## ZrPd$_{5}$ (#65)
mBEEF results
formation energy per atom: -0.66 eV/atom

## Cu2Al2Se3S (Pm)
DFT-PBEsol results
formation energy per atom: -0.52 eV/atom